Simulation summary

Q: What does r²SCAN give for Si self-diffusion along the Σ9 (221)[1-10] symmetric tilt grain boundary in diamond-cubic Si (charge state q = 0) (remark: not checked against measurements)?
A: The Arrhenius activation energy for diffusion along [1-10], including any point-defect formation term is 3.45 eV and the Arrhenius activation energy for diffusion along [11-4], including any point-defect formation term is 4.21 eV.

Q: What does rev-vdW-DF2 give for an ordered monolayer of the thiol C12H10S (R-SH → RS* + ½ H2, R = biphenyl-4-yl) on adsorbate-free Al(111) surface (packing density 3.63 molecules/nm², 1 per supercell) (remark: not checked against measurements)?
A: The surface work function prior to functionalisation is 4.25 eV.

Task: estimate the r²SCAN result for an extra Co atom in amorphous SiO2 with one OH group to six Si (charge +1, mean over cells) (remark: the glass is a bond-switching model).
Answer: Bader charge of cobalt (Co) at the beginning of the diffusion hop 0.82 e, total magnetization at the starting point of the migration path 2 Bohr magnetons, d_min(Co–X), X = any atom, migration initial state 2.02 angstrom and glass strain energy at the initial minimum of the migration path 0.55 eV

Q: What does PBE0-D3(BJ)/SMD//B3LYP-D4 give for the aqueous cleavage of the Ge-O bond of Ge(GeH3)3-OGeH3 (a cluster model of germanium's native oxide) by acid hydrolysis with H3O⁺ (3 additional explicit water molecules, 1 M etchant, associative mechanism) (remark: this method missed its lab check; the change with temperature is unreliable; rough, as its top isn't a saddle)?
A: The per-bond log10 TST rate (rate in s⁻¹) for 1 M etchant at T = 80 °C is 5.7 and the per-bond log10 TST rate (rate in s⁻¹) for 1 M etchant at T = 160 °C is 5.4.